| compound | symmetry | case | functional | remark | result | lab value |
|---|---|---|---|---|---|---|
| hexagonal YPd2Sn | #194 | (10-10) slab, 7.8 Å film | HISS | - | calculated energy band gap 0.00 eV | bulk YPd2Sn (phase not stated): band gap = 0 eV (a metal, no gap) |
| RbScTl2I6 | R3 | neutral Sc-on-Tl antisite (site 2 of 2), 30-atom cell | r2SCAN | - | average displacement of first-nearest-neighbor atoms away from the defect site -0.478 Å; largest host-atom relaxation distance 0.800 Å | - |
| Ni3Pd2Ag3 | C2 | - | PBEsol+DMFT | - | largest long-lived d-shell local moment in the paramagnetic state 0.698 μ_B; instantaneous d-shell moment (maximum over sites) 1.030 μ_B; mass enhancement m*/m 4.388 | - |
| LiGeBiTe3 | P3m1 | - | r2SCAN | - | cell length a 4.320 Å; unit-cell edge length c 10.79 Å | - |
| trigonal Sc4InAlN6 | #156 | P incorporated on the N sublattice (site 1 of 6), 1 in 24 | HSE06 | doubtful: it includes the strain energy of another functional's geometry | energy of substitution 3.90 eV | - |
| tetragonal Y2Sb | #139 | (100) slab, 8.7 Å film | HSE06 | doubtful: it includes the strain energy of another functional's geometry | surface energy 0.94 J m-2 | - |
| zircon-type hafnium(IV) silicate | - | Ir incorporated on the Hf sublattice, 1 in 8 | TASK | - | total spin magnetic moment of the cell 0.996 μ_B; maximum local spin moment 0.702 μ_B | - |
| tetragonal MgNiSi | #129 | neutral antisite Si on the Mg sublattice, 48-atom cell | optB86b-vdW | - | D(E) averaged from about 0.4 eV below to about 0.4 eV above EF 0.491 states/eV per atom | - |
| trigonal Ca2Pt6Si3 | #157 | In incorporated on the Si sublattice, 1 in 9 | PET-OMat-S (machine-learned potential) | - | energy of substitution 1.40 eV | - |
| monoclinic Ca2Ag2CuNi7 | #6 | - | r2SCAN | - | shear sound speed (polycrystalline) 2.739 km s⁻¹; θD from the mean sound velocity 378.9 K | - |
| monoclinic YGaAl2N4 | #6 | neutral N vacancy (next to 1 Al, 2 Ga and 1 Y), 32-atom cell | DD-r2SCANH | doubtful | calculated largest Eg near the Fermi energy 1.388 eV | - |
| monoclinic HfZrNb2N4 | #12 | - | LDA | - | D(E) averaged from about 0.4 eV below to about 0.4 eV above EF 0.281 states/eV per atom | - |
| monoclinic HfTaNb2S8 | #12 | - | r2SCAN+D3(BJ) | - | D(E) averaged from about 0.4 eV below to about 0.4 eV above EF 0.358 states/eV per atom | - |
| rhombohedral Sr2NiCu | #160 | - | PBEsol | without LO-TO splitting | highest phonon wavenumber at q = 0 (without LO–TO splitting) 211 cm-1 | - |
| orthorhombic LaCuS2 | #62 | (100) slab, 7.2 Å film | HSE06 | - | surface energy 0.49 J m-2 | - |
| tetragonal Rb3Cd2Cl7 | #139 | - | LDA | - | V/N 27.9 Å³/atom | - |
| TiTa2W8 | C2/m | - | r2SCAN | - | V/N 16.2 Å³/atom | - |
| trigonal Sn4CdHg3S8 | #164 | - | PET-OMat-S (machine-learned potential) | - | formation enthalpy -0.26 eV atom⁻¹ | - |
| HfSn2SiO8 | Immm | - | PBEsol | - | hole conductivity effective mass (directional harmonic mean) 1.626 mₑ; GH 92.80 GPa; Young's modulus E in the Hill approximation 242.2 GPa; Poisson's ratio (Hill) 0.305; longitudinal sound speed in the polycrystalline material 6.836 km s⁻¹ | - |
| Mg3Sc4Rh | P4/mmm | neutral Sc vacancy (13-fold site), 32-atom cell | LDA | - | D(E) averaged from about 0.4 eV below to about 0.4 eV above EF 0.988 states/eV per atom | - |
| hexagonal Sc2ZrAl6 | #191 | Ti incorporated on the Zr sublattice, 1 in 6 | PBEsol | - | energy of substitution 0.58 eV | - |
| orthorhombic Sc6Ru5Ag | #71 | (001) slab, 20.2 Å film | LDA | - | D(E) averaged from about 0.2 eV below to about 0.2 eV above EF 0.651 states/eV per atom | - |
| monoclinic Cu2ZrTe3 | #12 | (001) slab, 7.1 Å film | r2SCAN | - | calculated energy band gap 0.00 eV | - |
| monoclinic La2Lu2Te2SeS | #10 | - | PET-OMAD-S (machine-learned potential) | - | formation enthalpy -1.53 eV atom⁻¹ | - |
| tetragonal CaSc4Ni5 | #123 | (101) slab, 12.4 Å film | PBEsol | - | D(E) averaged from about 0.2 eV below to about 0.2 eV above EF 0.733 states/eV per atom | - |
| tetragonal CoIn5 | #140 | (100) slab, 10.4 Å film | r2SCAN | - | E_vac − EF 4.08 eV | - |
| YSc6GaN8 | Pmm2 | neutral Sc vacancy (site 5 of 6), 32-atom cell | r2SCAN+D3(BJ) | doubtful: the moment doesn't fit the electron count, so bands are partly filled on this k-mesh | total spin magnetic moment of the cell 2.251 μ_B; maximum local spin moment 0.433 μ_B | - |
| cubic MgLaCuZn | #216 | (110) slab, 4.9 Å film | vdW-DF | - | E_vac − EF 2.25 eV | - |
| L12 MnNi3 | Pm-3m | Ge substituting for Ni, 1 in 24 | LDA | doubtful: it includes the strain energy of another functional's geometry | energy of substitution -1.06 eV | - |
| Sr3Mg4Au4 | Immm | neutral Sr vacancy (14-fold site), 33-atom cell | r2SCAN | - | D(E) averaged from about 0.4 eV below to about 0.4 eV above EF 0.431 states/eV per atom | - |
| tetragonal SrNiGe3 | #107 | (100) slab, 8.7 Å film | HSE06 | - | E_vac − EF 3.89 eV | - |
| triclinic ZrSn3S5BrTe2 | #1 | middle pair | r2SCAN | - | D(E) averaged from about 0.4 eV below to about 0.4 eV above EF 0.242 states/eV per atom | - |